{"compound": "(1 1 0)-oriented MgScCu2 surface", "space_group": "Fm-3m", "system": "6.7 Å thin film", "method": "HSEsol", "work function φ [eV]": 3.61}
{"compound": "(10-10)-oriented Pt8Ag surface", "space_group": "P-31m", "system": "8.3 Å thin film", "method": "rMS-RPBEl", "work function φ [eV]": 5.15}
{"compound": "(1 0 1)-oriented LaRhAsF surface", "space_group": "P4/nmm", "system": "10.9 Å thin film", "method": "HISS", "work function φ [eV]": 3.67}
{"compound": "(11-20)-oriented Ti4SnBiN2 surface", "space_group": "P-6m2", "system": "6.4 Å thin film", "method": "r²SCAN", "work function φ [eV]": 3.80}
{"compound": "(1 0 0)-oriented MnAuO3 surface", "space_group": "P21/m", "system": "17.8 Å thin film", "method": "r²SCAN+rVV10", "remark": "not the ground state", "work function φ [eV]": 5.68}
{"compound": "(0 0 1)-oriented CdTe surface", "space_group": "Pmmn", "system": "13.8 Å thin film", "method": "N12", "work function φ [eV]": 4.10, "measured": "CdTe (F-43m): work function 5.7 eV (p-type, approximate value)"}
{"compound": "(0 0 1)-oriented CoPd2 surface", "space_group": "C2/m", "system": "11.9 Å thin film", "method": "PBEsol", "work function φ [eV]": 4.89}
{"compound": "Mo2ReSe6", "space_group": "Cm", "system": "sheet, layer count 1", "method": "LDA", "work function φ [eV]": 4.22}
{"compound": "(0 0 1)-oriented Y2NiN2 surface", "space_group": "I4/mmm", "system": "11.9 Å thin film", "method": "r²SCAN+rVV10", "work function φ [eV]": 2.46}
{"compound": "(11-20)-oriented Ta2CN surface", "space_group": "P-6m2", "system": "7.4 Å thin film", "method": "BEEF-vdW", "work function φ [eV]": 4.68}
{"compound": "(0 1 0)-oriented LaRuSi2 surface", "space_group": "P21/m", "system": "10.2 Å thin film", "method": "rVV10", "work function φ [eV]": 3.80}
{"compound": "(0 0 1)-oriented CoNi2Sn4 surface", "space_group": "C2/m", "system": "10.0 Å thin film", "method": "HSE06", "work function φ [eV]": 4.13}